tetragonal HfO₂, neutral Hf vacancy, 48-atom supercell, O-rich conditions / MACE-MPA-0+D3(BJ) (machine-learned potential) / defect formation energy: 5.12 eV
InAl₂P₃ (space group No. 156), neutral antisite In on the P sublattice (next to 3 Al and 1 In), supercell size: 24 atoms, reference: pure elements / SevenNet-0 (machine-learned potential) / defect formation energy: 2.55 eV
NaLiNb₂O₆ (space group No. 146), neutral Na interstitial, supercell size: 40 atoms, reference: pure elements / PW91 (remark: doubtful: it includes the strain energy of another functional's geometry) / defect formation energy: 0.60 eV
TiTaC₂ (space group No. 123), neutral C vacancy (next to 2 Ta and 4 Ti), supercell size: 32 atoms, reference: pure elements / GGA-PBE / defect formation energy: 0.68 eV
Al₂CTe (space group No. 160), neutral Te interstitial, supercell size: 28 atoms, reference: pure elements / MS2 (remark: doubtful: it includes the strain energy of another functional's geometry) / defect formation energy: 1.23 eV
TiSn₂SSe₅ (space group No. 156), neutral antisite S on the Se sublattice (site 4 of 5), supercell size: 36 atoms, reference: pure elements / r2SCAN+rVV10 (remark: doubtful: it includes the strain energy of another functional's geometry) / defect formation energy: -0.34 eV
SnSi₃O₈ (space group No. 65), neutral Si vacancy (site 2 of 2), supercell size: 24 atoms, reference: pure elements / rSCAN (remark: doubtful: it includes the strain energy of another functional's geometry) / defect formation energy: 14.39 eV
Mg3Zn5O8 (space group Cm), neutral Mg-on-Zn antisite (site 2 of 4), 32-atom cell, from the pure elements / MACE-MPA-0+D3(BJ) (machine-learned potential) / defect formation energy: -2.55 eV
HfTaSi (space group Pnma), neutral Hf vacancy, 24-atom cell, from the pure elements / SevenNet-0 (machine-learned potential) / defect formation energy: 3.42 eV
Ga₂AlPAs₂ (space group No. 44), neutral antisite Ga on the Al sublattice, supercell size: 30 atoms, reference: pure elements / GGA-PBEsol / defect formation energy: 0.28 eV
Na₃PaF₈ (space group No. 139), neutral He at an interstitial site, supercell size: 24 atoms, reference: pure elements / r²SCAN (remark: doubtful: it includes the strain energy of another functional's geometry) / defect formation energy: 0.24 eV
BaAl4 (space group I4/mmm), neutral Ba vacancy, 25-atom cell, Ba-rich / PET-MAD-S 1.6 (machine-learned potential) / defect formation energy: 3.33 eV
HfNbCN (space group No. 123), neutral N vacancy, biaxially strained by +1.5% in the (001) plane (ordered-cell indices), supercell of 32 atoms, chemical potentials of the pure elements / SevenNet-l3i5 (machine-learned potential) / defect formation energy: 3.37 eV
Sn4S5Se3 (space group Cm), neutral S vacancy (site 2 of 4), 24-atom cell, from the pure elements / GGA-PBE (remark: doubtful: it includes the strain energy of another functional's geometry) / defect formation energy: 1.31 eV
vulcanite CuTe (space group No. 59), neutral Cu vacancy, 32-atom supercell, Te-rich conditions / rVV10 / defect formation energy: 0.20 eV
CuAlSSe (space group No. 8), neutral antisite S on the Se sublattice, biaxially strained by -2.25% in the (11-20) plane (ordered-cell indices), supercell of 36 atoms, chemical potentials of the pure elements / GGA-PBEsol (remark: doubtful: it includes the strain energy of another functional's geometry) / defect formation energy: -0.24 eV
SnGe2 (space group P3m1), neutral H interstitial, 24-atom cell, Ge-rich / SevenNet-0 (machine-learned potential) / defect formation energy: 0.60 eV
Ni₂In₃ (space group No. 164), neutral In vacancy (11-fold site), 30-atom supercell, Ni-rich conditions / MACE-MPA-0 (machine-learned potential) / defect formation energy: 0.90 eV
HfSnO4 (space group P21/m), neutral O vacancy (next to 3 Sn), 24-atom cell, from the pure elements / MACE-MPA-0 (machine-learned potential) / defect formation energy: 3.42 eV
BiSb₃Se₂Te₄ (space group No. 8), neutral Te interstitial, supercell size: 30 atoms, reference: pure elements / PBEsol+D3 (remark: doubtful: it includes the strain energy of another functional's geometry) / defect formation energy: 1.60 eV
tetragonal SiS₂ (space group No. 122), neutral S interstitial, 24-atom supercell, S-rich conditions / PET-OMat-S (machine-learned potential) / defect formation energy: 1.39 eV
Na4Mg4Sb3P (space group Cm), neutral Na vacancy (site 4 of 4), 48-atom cell, from the pure elements / revPBE (remark: doubtful: it includes the strain energy of another functional's geometry) / defect formation energy: 1.48 eV
Al₂InN₃ (space group No. 36), neutral In vacancy, supercell size: 48 atoms, reference: pure elements / RPBE (remark: doubtful: it includes the strain energy of another functional's geometry) / defect formation energy: 5.29 eV
ScInGa2O6 (space group P-3m1), neutral Sc interstitial, 30-atom cell, from the pure elements / r²SCAN (remark: doubtful: it includes the strain energy of another functional's geometry) / defect formation energy: 4.34 eV
GaP (space group R-3m), neutral Ga-on-P antisite, 28-atom cell, Ga-rich / LDA / defect formation energy: 1.23 eV
Cd₃Hg₃Se₂Te₄ (space group No. 156), neutral Hg vacancy (site 1 of 3), supercell size: 36 atoms, reference: pure elements / SevenNet-0 (machine-learned potential) / defect formation energy: 0.96 eV
Ga₃AsSb₂ (space group No. 156), neutral Sb interstitial, supercell size: 24 atoms, reference: pure elements / MACE-MPA-0 (machine-learned potential) / defect formation energy: 2.59 eV
Hf₂Zr₂CN₃ (space group No. 166), neutral N vacancy (next to 6 Zr), supercell size: 32 atoms, reference: pure elements / r²SCAN (remark: doubtful) / defect formation energy: 3.70 eV
Bi5SbSeTe8 (space group P1), neutral Te-on-Bi antisite (site 4 of 5), 30-atom cell, from the pure elements / PBE+D3(BJ) / defect formation energy: 1.02 eV
Ge3Si2C (space group P3m1), neutral C-on-Si antisite (site 1 of 2), 24-atom cell, from the pure elements / GGA-PBE / defect formation energy: 1.27 eV
TaWS₄ (space group No. 187), neutral S vacancy (next to 3 W), supercell size: 24 atoms, reference: pure elements / SCAN (remark: doubtful: it includes the strain energy of another functional's geometry) / defect formation energy: 3.65 eV
CaZrNb₂O₈ (space group No. 5), neutral Nb vacancy (site 1 of 2), supercell size: 24 atoms, reference: pure elements / SevenNet-0 (machine-learned potential) / defect formation energy: 12.20 eV